Calculated properties

With r²SCAN-L, we obtain for Pd5Si2 (space group C2/c) (P = 4 GPa) a density of states within about 0.4 eV of the Fermi level of 0.318 states/eV per atom.
Calculations on ZrTaCoNi3 (space group Cc) with DFT-PBEsol yield a density of states within about 0.4 eV of the Fermi level of 1.109 states/eV per atom and an energy relative to the R3m order of 1.133 meV/atom.
Calculations on PdNi6Cu3Sn2 (space group P-3m1) with DFT-r2SCAN yield a density of states within about 0.4 eV of the Fermi level of 0.689 states/eV per atom.
Calculations on YZrTiNi9 (space group R3m) (+2% equibiaxial strain in (0001)) with DFT-HSE06 yield a density of states within about 0.4 eV of the Fermi level of 0.644 states/eV per atom, an energy relative to the unstrained cell of 9.556 meV/atom and a mean in-plane stress, positive in tension of 5.658 GPa.
Calculations on ordered Ti0.25Zr0.75SSe (space group P3m1) (P = 1 GPa) with DFT (LDA) yield a density of states within about 0.4 eV of the Fermi level of 0.276 states/eV per atom.
Calculations on HfPdMn (space group I4mm) with TM yield a density of states within about 0.4 eV of the Fermi level of 0.597 states/eV per atom and a largest spin moment on one atom of 3.280 μB.
With DFT-r2SCAN, we obtain for Lu4Sb2BiAs (space group R3m) (R3m order with 30% unlike pairs) a density of states within about 0.4 eV of the Fermi level of 0.136 states/eV per atom and an energy relative to the R-3m order with 40% unlike pairs of 0.041 meV/atom.
Calculations on Nb3W6Ta2Mo (space group Immm) with DFT-r2SCAN yield a density of states within about 0.4 eV of the Fermi level of 0.577 states/eV per atom.
Calculations on Ta2VSnSe8 (space group P3m1) (under uniaxial strain of -3% in the [11-20] direction, other dimensions fixed) with DFT (LDA) yield a density of states within about 0.4 eV of the Fermi level of 0.531 states/eV per atom, a spin polarisation near the Fermi level of 16.50 % and a largest spin moment on one atom of 0.935 μB.
With DFT-PBEsol, we obtain for Li7Mg5Ni4Ag2 (space group Cm) (+1% biaxial strain in the (001) plane, other dimensions held) a density of states within about 0.4 eV of the Fermi level of 0.422 states/eV per atom, an energy relative to the unstrained cell of 1.134 meV/atom and a mean in-plane stress, positive in tension of 1.192 GPa.
Calculations on Sr2La2CuAgO8 (space group Amm2) with BEEF-vdW yield a density of states within about 0.4 eV of the Fermi level of 0.241 states/eV per atom.
Calculations on ordered Sn1.5Ge3.5C3 (space group R3m) with DFT-PBEsol yield a density of states within about 0.4 eV of the Fermi level of 0.153 states/eV per atom.
With WC, we obtain for Pd5AuAgIn5 (space group Cm) (+1% equibiaxial strain in (100)) a density of states within about 0.4 eV of the Fermi level of 0.390 states/eV per atom.
Calculations on ordered NbS0.5Se0.5Te (space group P3m1) (ordered P3m1 structure with 0% unlike-atom pairs) with optB88-vdW yield a density of states within about 0.4 eV of the Fermi level of 0.764 states/eV per atom.
With BEEF-vdW, we obtain for Ti4Co2LiIn4 (space group P2/m) a density of states within about 0.4 eV of the Fermi level of 0.760 states/eV per atom.
Calculations on Sr3Ta2TiO9 (space group P-3m1) (-2.4% [11-20] uniaxial strain) with LDA (VWN) yield a density of states within about 0.4 eV of the Fermi level of 0.222 states/eV per atom.
With DFT-r2SCAN, we obtain for NbNiPt (space group Pma2) a density of states within about 0.4 eV of the Fermi level of 0.906 states/eV per atom, a spin polarisation near the Fermi level of 4.15 % and a largest spin moment on one atom of 0.560 μB.
With DFT-r2SCAN, we obtain for ordered Ba1.5Sr0.5NiSbO6 (space group P-4m2) (at the lattice parameters of Ba3SrNi2Bi2O12) a density of states within about 0.4 eV of the Fermi level of 0.608 states/eV per atom, a spin polarisation near the Fermi level of 18.31 % and a largest spin moment on one atom of 1.270 μB.
With DFT-PBEsol, we obtain for Pd8Mn (space group I4/mmm) (spin-restricted) a density of states within about 0.4 eV of the Fermi level of 1.770 states/eV per atom and an energy relative to the ferromagnetic start of 1427 meV per Mn atom.
With DFT-PBEsol, we obtain for TiCo6Pt5 (space group Cmmm) a density of states within about 0.4 eV of the Fermi level of 1.177 states/eV per atom, a spin polarisation near the Fermi level of -50.53 %, a shear modulus (Hill average) of 117.9 GPa, a Young's modulus (Hill average) of 304.1 GPa, a largest spin moment on one atom of 1.533 μB and a Poisson's ratio (Hill average) of 0.290.
Calculations on ZrNi3Si2 (space group C2/m) with r²SCAN-L yield a density of states within about 0.4 eV of the Fermi level of 0.577 states/eV per atom.
With DFT (LDA), we obtain for MnPdSb4 (space group P2/m) (spins parallel) a density of states within about 0.4 eV of the Fermi level of 0.518 states/eV per atom and a largest spin moment on one atom of 0.003 μB.
Calculations on HfCr2N (space group Cmmm) with DFT-PBEsol yield a density of states within about 0.4 eV of the Fermi level of 0.979 states/eV per atom.
Calculations on Ba6Re2N6O (space group R-3) (-1.6% equibiaxial strain in (0001)) with DFT-PBEsol (remark: doubtful) yield a density of states within about 0.4 eV of the Fermi level of 0.491 states/eV per atom.
With DFT (LDA), we obtain for Ag9InSn2 (space group P-6m2) a density of states within about 0.4 eV of the Fermi level of 0.305 states/eV per atom.
With HISS, we obtain for Fe7Ir3PdNi3 (space group P4mm) a density of states within about 0.4 eV of the Fermi level of 0.358 states/eV per atom and a spin polarisation near the Fermi level of -25.10 %.
With v2-sregTM, we obtain for RaCrS2 (space group P4/nmm) (spin-restricted) a density of states within about 0.4 eV of the Fermi level of 1.537 states/eV per atom.
Calculations on IrCoNi4Al6 (space group I4mm) with optB88-vdW yield a density of states within about 0.4 eV of the Fermi level of 0.497 states/eV per atom.
Calculations on Hf6PbAs2 (space group P3) (at the lattice parameters of Hf6GeAs2) with DFT-PBEsol yield a density of states within about 0.4 eV of the Fermi level of 0.462 states/eV per atom.
With DFT (LDA), we obtain for Cr2Cu2SbS6 (space group C2/m) (up-up-down spin configuration) a density of states within about 0.4 eV of the Fermi level of 0.219 states/eV per atom, a spin polarisation near the Fermi level of 5.08 %, a largest spin moment on one atom of 2.608 μB and an energy relative to the parallel start of 119.9 meV per Cr atom.
Calculations on HgFe (space group P4/mmm) (at the lattice parameters of PtFe) with LDA+SOC yield a density of states within about 0.4 eV of the Fermi level of 1.753 states/eV per atom, a largest spin moment on one atom of 1.810 μB and a largest orbital moment on one atom, in size of 0.029 μB.
With DFT-PBEsol, we obtain for Mn2IrCo2CuAl2 (space group I222) a density of states within about 0.4 eV of the Fermi level of 0.576 states/eV per atom, a spin polarisation near the Fermi level of 24.66 %, a largest spin moment on one atom of 2.995 μB and an energy relative to the P-4m2 order with 100% unlike pairs of -5.206 meV/atom.